First-principles data

Q: What does PBEsol at r2SCAN's lattice give for interstitial H in θ-Al2O3 (C2/m) (charge -1, Cs symmetry)?
A: The average distance between the defect H atom and 2 neighboring Al atoms is 1.631 Å.